Calculated properties

Formula	Space group	Method	Result
tetragonal AgBiMo₂O₈	I4̄	r2SCAN meta-GGA	calculated direct band gap 2.45 eV; calculated fundamental gap including spin–orbit effects 1.93 eV
trigonal Na₂Al₂O(BO₃)₂	P3̄1c	r2SCAN meta-GGA	calculated direct band gap 5.06 eV
CH4LiO3P	P21/c	r2SCAN+rVV10	calculated direct band gap 6.61 eV